{"formula": "rhombohedral Al1 Ga1 Sb2", "sg": "#160", "xc": "HSE06+D3", "total magnetic moment per atom [μB per atom]": 0.00}
{"formula": "Ca3La3Pt4", "sg": "Amm2", "xc": "r2SCAN+rVV10", "total magnetic moment per atom [μB per atom]": 0.00}
{"formula": "monoclinic Ba17 Ca9 Cr1 O27", "sg": "#8", "xc": "PBE0", "remark": "the magnetic order is undecided", "total magnetic moment per atom [μB per atom]": 0.07}
{"formula": "HfTi3N2", "sg": "Amm2", "xc": "DFT (PBEsol)", "total magnetic moment per atom [μB per atom]": 0.00}